With r²SCAN, we obtain for Cu4TiTe4 [I-42m] (remark: signs depend on the cell's orientation) a piezoelectric strain coefficient d14 of 3.6 pC/N and a piezoelectric strain coefficient d36 of 1.3 pC/N.